DFT results

Formula; Space group; System; Method; Remark; Result
Co6PtPd; P4/mmm; +1.2% uniaxial strain along [110]; PBEsol+SOC; -; "density of states within about 0.2 eV of the Fermi level 1.157 states/eV per atom; largest spin moment on one atom 1.773 μB; largest orbital moment on one atom, in size 0.083 μB"
RuI3; C2/m; -; optB86b-vdW; -; net magnetic moment 0.15 μB per atom
RbFeF6; R-3m; spins parallel; r²SCANh; -; largest spin moment on one atom 2.674 μB
GaAl2PAs2; Imm2; (100) biaxial strain, ε = -3%; PET-OMat-S+D3(BJ) (machine-learned potential); -; volume 21.0 Å³ per atom
C3H9Br2IO; C2/c; -; BEEF-vdW; doubtful: it includes the strain energy of another functional's geometry; formation energy -0.27 eV per atom
RbLiIrCl6; P-31c; -; PBEsol; -; net magnetic moment 0.11 μB per atom
SnGeSSe; Pm; -; r²SCAN+rVV10; -; mean electron effective mass 0.31 electron masses
AlAgF6; R-3; -1% uniaxial deformation along [0001]; AM05; doubtful: the average over energy may be far from the value at the Fermi level itself, and can even change the other way; density of states within about 0.2 eV of the Fermi level 1.325 states/eV per atom
MgTiZn; P4/nmm; -; PET-OMat-S (machine-learned potential); -; formation energy -0.11 eV per atom
RhTi4Al5; P4/mmm; -; PET-MAD-S 1.6 (machine-learned potential); -; "elastic constant C44 107.8 GPa; Poisson's ratio (Hill average) 0.244; longitudinal speed of sound in a polycrystal 7.003 km/s; transverse speed of sound in a polycrystal 4.075 km/s; elastic Debye temperature 538.8 K"
NbPtAg3Pd; Pm; atomic ordering with Amm2 symmetry; HSEsol; -; calculated band gap 0.00 eV
HfW4Se5Te5; P3m1; -; HSE06; doubtful: it includes the strain energy of another functional's geometry; formation energy -0.22 eV per atom